Simulation summary

K2MnF6 in Fm-3m was studied in r²SCAN+U, where its band gap pressure coefficient equals -11.2 meV/GPa, its theoretical band gap volume deformation potential equals 0.27 eV, its theoretical direct-gap volume deformation potential aV equals 0.27 eV, its log-log slope of magnetic moment versus volume equals 0.03 and its inverse volume compressibility equals 23.8 GPa.
MgP4 in P41212 was studied in r2SCAN, where its band gap pressure coefficient equals -18.1 meV/GPa, its theoretical band gap volume deformation potential equals 1.14 eV, its theoretical direct-gap volume deformation potential aV equals 1.37 eV and its inverse volume compressibility equals 63.1 GPa.
Within r2SCAN, Bi6MoO12 in R-3 is found to have a band gap pressure coefficient of -48.2 meV/GPa, a theoretical band gap volume deformation potential of 3.25 eV, a theoretical direct-gap volume deformation potential aV of 3.27 eV and an inverse volume compressibility of 67.4 GPa.
NiZrTeO6 in P-31c was studied in r²SCAN+U, where its band gap pressure coefficient equals 26.4 meV/GPa, its theoretical band gap volume deformation potential equals -3.45 eV, its theoretical direct-gap volume deformation potential aV equals -3.65 eV, its log-log slope of magnetic moment versus volume equals 0.00 and its inverse volume compressibility equals 130 GPa.
Within r2SCAN, CsSb2F11 in P2_1/c is found to have a band gap pressure coefficient of -45.0 meV/GPa, a theoretical band gap volume deformation potential of 0.45 eV, a theoretical direct-gap volume deformation potential aV of 0.48 eV and an inverse volume compressibility of 10.0 GPa.
PbGe(PO4)2 in C2/c was studied in r2SCAN, where its band gap pressure coefficient equals 79.7 meV/GPa, its theoretical band gap volume deformation potential equals -5.54 eV, its theoretical direct-gap volume deformation potential aV equals -5.54 eV and its inverse volume compressibility equals 69.5 GPa.
Within r²SCAN+U, hexagonal MnScO3 is found to have a band gap pressure coefficient of 8.3 meV/GPa, a theoretical band gap volume deformation potential of -1.54 eV, a theoretical direct-gap volume deformation potential aV of -1.54 eV, a log-log slope of magnetic moment versus volume of 0.31 and an inverse volume compressibility of 186 GPa.
Within r²SCAN+U+rVV10, C4H6MnO5 in Pna2_1 is found to have a band gap pressure coefficient of -136 meV/GPa, a theoretical band gap volume deformation potential of 4.21 eV, a theoretical direct-gap volume deformation potential aV of 4.36 eV, a log-log slope of magnetic moment versus volume of 0.03 and an inverse volume compressibility of 31.0 GPa.
Within r2SCAN, Cu2ZrS3 in C2/m is found to have a band gap pressure coefficient of -30.3 meV/GPa, a theoretical band gap volume deformation potential of 1.47 eV, a theoretical direct-gap volume deformation potential aV of 1.03 eV and an inverse volume compressibility of 48.5 GPa.
Within r²SCAN+rVV10, La2S3 in Pnma is found to have a band gap pressure coefficient of -32.0 meV/GPa, a theoretical band gap volume deformation potential of 2.38 eV, a theoretical direct-gap volume deformation potential aV of 2.38 eV and an inverse volume compressibility of 74.4 GPa.
PdSiSeS2 in C2/m was studied in r²SCAN+rVV10, where its band gap pressure coefficient equals -63.4 meV/GPa, its theoretical band gap volume deformation potential equals 1.45 eV, its theoretical direct-gap volume deformation potential aV equals 0.98 eV and its inverse volume compressibility equals 22.8 GPa.
MgTa2S4 in Imm2 was studied in r2SCAN, where its band gap pressure coefficient equals 7.0 meV/GPa, its theoretical band gap volume deformation potential equals -0.68 eV, its theoretical direct-gap volume deformation potential aV equals -0.39 eV and its inverse volume compressibility equals 98.3 GPa.
Within r2SCAN, Ag2TiTe3O12 in C2/m is found to have a band gap pressure coefficient of 37.9 meV/GPa, a theoretical band gap volume deformation potential of -5.02 eV, a theoretical direct-gap volume deformation potential aV of -4.22 eV and an inverse volume compressibility of 132 GPa.
FeGeSi30 in P1 was studied in r2SCAN, where its band gap pressure coefficient equals -2.9 meV/GPa, its theoretical band gap volume deformation potential equals 0.28 eV and its inverse volume compressibility equals 96.0 GPa.
Within r2SCAN, RbErO2 in R-3m (remark: 4f levels left out) is found to have a band gap pressure coefficient of 10.1 meV/GPa, a theoretical band gap volume deformation potential of -0.93 eV, a theoretical direct-gap volume deformation potential aV of -0.37 eV and an inverse volume compressibility of 92.2 GPa.
Within r2SCAN, Ca2LaSbO6 in R-3 is found to have a band gap pressure coefficient of 60.3 meV/GPa, a theoretical band gap volume deformation potential of -7.63 eV, a theoretical direct-gap volume deformation potential aV of -8.52 eV and an inverse volume compressibility of 127 GPa.
Within r2SCAN, orthorhombic Sc2Mo3O12 is found to have a band gap pressure coefficient of 73.0 meV/GPa, a theoretical band gap volume deformation potential of -2.22 eV, a theoretical direct-gap volume deformation potential aV of -2.36 eV and an inverse volume compressibility of 30.4 GPa.
Within r²SCAN+rVV10, CuZn(OH)3Cl in P2_1/m is found to have a band gap pressure coefficient of 4.6 meV/GPa, a theoretical band gap volume deformation potential of -0.20 eV, a theoretical direct-gap volume deformation potential aV of -0.40 eV, a log-log slope of magnetic moment versus volume of 0.05 and an inverse volume compressibility of 42.5 GPa.
Within r2SCAN, Ba3CaTi2O8 in P-3m1 is found to have a band gap pressure coefficient of 36.1 meV/GPa, a theoretical band gap volume deformation potential of -2.80 eV and an inverse volume compressibility of 77.5 GPa.
RbMgPO4 in Pna2_1 was studied in r2SCAN, where its band gap pressure coefficient equals 131 meV/GPa, its theoretical band gap volume deformation potential equals -4.90 eV, its theoretical direct-gap volume deformation potential aV equals -4.90 eV and its inverse volume compressibility equals 37.4 GPa.
Within r²SCAN+rVV10, brushite (CaHPO4·2H2O) is found to have a band gap pressure coefficient of 105 meV/GPa, a theoretical band gap volume deformation potential of -5.77 eV, a theoretical direct-gap volume deformation potential aV of -5.99 eV and an inverse volume compressibility of 55.2 GPa. Experimentally, it has a bulk modulus of 55 GPa (powder, isotropic compact, extrapolated from high pressure to full density, ultrasonic wave propagation).
Within r²SCAN+U, delafossite CuCoO2 is found to have a band gap pressure coefficient of 7.6 meV/GPa, a theoretical band gap volume deformation potential of -1.48 eV, a theoretical direct-gap volume deformation potential aV of -3.05 eV and an inverse volume compressibility of 194 GPa.
Ba4Sb2O9 in P63/m was studied in r2SCAN, where its band gap pressure coefficient equals 76.0 meV/GPa, its theoretical band gap volume deformation potential equals -6.01 eV, its theoretical direct-gap volume deformation potential aV equals -5.91 eV and its inverse volume compressibility equals 79.1 GPa.
Within r2SCAN, AuGeP in C2 is found to have a band gap pressure coefficient of -2.6 meV/GPa, a theoretical band gap volume deformation potential of 0.20 eV and an inverse volume compressibility of 77.3 GPa.